PBEsol run on O at the Σ11 (113)[1-10] symmetric tilt grain boundary in fcc Al, 1.08 solute atoms per nm² (remark: the same calculation in r2SCAN missed its lab check) finished: segregation energy at the most favorable segregation site, referenced to the lowest-energy bulk Al site (negative means segregation is favorable) = -0.09 eV